DFT results

the Cl + Nb system (two neutral atoms in free space) (lowest electronic state found, head-on collision, vs. center-of-mass energy) was studied in scalar-relativistic r2SCAN (remark: not checked against measurements), where its apsis of the collision at 1000 eV equals 0.544 angstrom and its apsis of the collision at 3000 eV equals 0.3717 angstrom. a P4mm KNbO3(001) slab between two SrO-terminated SrNbO3(001) electrodes held at the same potential (NbO2-terminated film of 17 cation planes, cubic perovskite SrNbO3 electrodes coherently strained to the film, sharp interfaces, monodomain) was studied in LDA on r2SCAN+rVV10 geometries (remark: the same calculation in r2SCAN+rVV10 missed its lab check; sensitive to the k-mesh; carriers spilled into the film in r2SCAN+rVV10, so barriers and fields reflect a pinned band edge, not the interface; rough, as the potential in the film isn't linear; includes any change in the interface's bonding), where its Φn(P away from electrode) − Φn(P toward electrode) equals -0.10 eV. the dissociation of adsorbed HCOOH into adsorbed HCOO and H on CO-precovered Ru(0001) (9.8 CO per nm²) (periodic surface cell of 1.02 square nanometres) was studied in harmonic transition-state theory on optB88-vdW//rev-vdW-DF2 (remark: the same calculation in rev-vdW-DF2 missed its lab check on clean surfaces' barriers), where its log10 of the forward rate coefficient in s⁻¹ at 200 °C equals 5.7, its log10 of the forward rate coefficient in s⁻¹ at 300 °C equals 6.9, its log10 of the forward rate coefficient in s⁻¹ at 400 °C equals 7.8 and its log10 of the backward rate constant in site⁻¹ s⁻¹ at 300 °C and unit coverages equals 3.3. Within ωB97M-V without VV10//ωB97X-D3(BJ), gaseous Ru(C6H6)(cod) (name: (benzene)(1,5-cyclooctadiene)ruthenium) is found to have a dipole moment μ of 2.40 D.